Calculated properties

Q: What does PBE give for Ga7P4As2Sb [R3m] (+1.5% uniaxial strain along [0001], other dimensions held)?
A: The energy relative to the unstrained cell is 2.017 meV/atom and the uniaxial stress, positive in tension is 1.996 GPa.

Q: What does PET-OMat-S (machine-learned potential) give for BaPbZr2O6 [P4/mmm] (+3% uniaxial strain along [110])?
A: The energy relative to the unstrained cell is 8.334 meV/atom and the uniaxial stress, positive in tension is 5.956 GPa.

Task: estimate the PET-OMAD-S (machine-learned potential) result for CdSnSiGeO7 [P1] (+2.4% uniaxial strain along [010], other dimensions held).
Answer: energy relative to the unstrained cell 4.771 meV/atom and uniaxial stress, positive in tension 5.043 GPa

Task: estimate the MACE-MPA-0 (machine-learned potential) result for InGaPAs [R3m] (+3.6% biaxial strain in the (0001) plane, other dimensions held).
Answer: energy relative to the unstrained cell 26.74 meV/atom and mean in-plane stress, positive in tension 4.353 GPa

Task: estimate the SevenNet-l3i5 (machine-learned potential) result for CoAg2Cu [Ama2] (+2% uniaxial strain along [010], other dimensions held).
Answer: energy relative to the unstrained cell 2.377 meV/atom and uniaxial stress, positive in tension 2.481 GPa

Q: What does PBEsol give for Mg3ZnO4 [P4/mmm] (-4.5% uniaxial strain along [001])?
A: The energy relative to the unstrained cell is 16.94 meV/atom and the uniaxial stress, positive in tension is -13.50 GPa.

Q: What does PET-OMat-S (machine-learned potential) give for Zr2CoNiIn [Cmmm] (-0.75% biaxial strain in the (001) plane)?
A: The energy relative to the unstrained cell is 0.983 meV/atom and the mean in-plane stress, positive in tension is -1.266 GPa.

Q: What does MACE-MPA-0 (machine-learned potential) give for Mn2CoNiSb2 [R3m] (-1.6% biaxial strain in the (11-20) plane)?
A: The energy relative to the unstrained cell is 6.181 meV/atom and the mean in-plane stress, positive in tension is -3.755 GPa.

Task: estimate the EAM (force field) result for Zr2Al [I4/mcm] (-0.5% biaxial strain in the (001) plane) (remark: doubtful: it relaxed to a cell whose proportions differ from the given one's by over 8%).
Answer: energy relative to the unstrained cell 0.302 meV/atom and mean in-plane stress, positive in tension -0.453 GPa

Task: estimate the MACE-MPA-0 (machine-learned potential) result for YGaAlN3 [Cm] (+3% uniaxial strain along [100], other dimensions held).
Answer: energy relative to the unstrained cell 8.329 meV/atom and uniaxial stress, positive in tension 6.615 GPa

Q: What does PBEsol give for TaNbP2 [Imm2] (-0.5% biaxial strain in the (010) plane)?
A: The energy relative to the unstrained cell is 0.853 meV/atom and the mean in-plane stress, positive in tension is -1.743 GPa.

Q: What does PET-OMat-S (machine-learned potential) give for V2NbMoO8 [Cmmm] (+1.6% uniaxial strain along [001], other dimensions held) (remark: doubtful: it relaxed to a cell whose proportions differ from the given one's by over 8%)?
A: The energy relative to the unstrained cell is 5.982 meV/atom and the uniaxial stress, positive in tension is 6.848 GPa.

Task: estimate the LDA result for cubic perovskite CsCaCl3 (-1.5% biaxial strain in the (110) plane).
Answer: energy relative to the unstrained cell 2.575 meV/atom and mean in-plane stress, positive in tension -0.982 GPa

Task: estimate the PET-OMat-S (machine-learned potential) result for TaNb3P4 [C2] (+3% biaxial strain in the (001) plane).
Answer: energy relative to the unstrained cell 33.81 meV/atom and mean in-plane stress, positive in tension 10.60 GPa

Task: estimate the GFN1-xTB (tight binding) result for GeSi7 [Pm] (+2.4% uniaxial strain along [001]).
Answer: energy relative to the unstrained cell 4.805 meV/atom and uniaxial stress, positive in tension 2.875 GPa

Task: estimate the r2SCAN result for naquite (FeSi) (+2% biaxial strain in the (111) plane, other dimensions held).
Answer: energy relative to the unstrained cell 15.01 meV/atom and mean in-plane stress, positive in tension 10.88 GPa

Q: What does PET-OMat-S+D3(BJ) (machine-learned potential) give for a 2D form of TiBr3 (+1.5% biaxial strain in its plane)?
A: The energy relative to the unstrained cell is 1.855 meV/atom and the mean in-plane stress, positive in tension is 0.444 N/m.

Q: What does PET-OMat-S (machine-learned potential) give for NbMoO5 [Amm2] (-1% biaxial strain in the (010) plane)?
A: The energy relative to the unstrained cell is 3.435 meV/atom and the mean in-plane stress, positive in tension is -3.931 GPa.

Task: estimate the PBEsol result for MoFeNi2 [Pmmm] (+3% biaxial strain in the (001) plane, other dimensions held) (remark: doubtful).
Answer: energy relative to the unstrained cell 33.41 meV/atom

Task: estimate the MACE-MPA-0 (machine-learned potential) result for a 2D form of IrO2 (+1% biaxial strain in its plane).
Answer: energy relative to the unstrained cell 2.598 meV/atom and mean in-plane stress, positive in tension 1.440 N/m

Task: estimate the SevenNet-0 (machine-learned potential) result for Nb3Te4 [P63/m] (-1% uniaxial strain along [1-100]).
Answer: energy relative to the unstrained cell 0.469 meV/atom and uniaxial stress, positive in tension -0.565 GPa

Q: What does PET-OMAD-S (machine-learned potential) give for HfZrTi2N4 [R3m] (+3% biaxial strain in the (0001) plane)?
A: The energy relative to the unstrained cell is 22.11 meV/atom and the mean in-plane stress, positive in tension is 11.11 GPa.

Q: What does vdW-DF-cx give for WMo3S8 [Cm] (+1% uniaxial strain along [010])?
A: The energy relative to the unstrained cell is 1.163 meV/atom and the uniaxial stress, positive in tension is 2.096 GPa.

Task: estimate the MACE-MPA-0+D3(BJ) (machine-learned potential) result for ScPb2NbO6 [Pmm2] (+1.5% uniaxial strain along [010]).
Answer: energy relative to the unstrained cell 1.631 meV/atom and uniaxial stress, positive in tension 2.475 GPa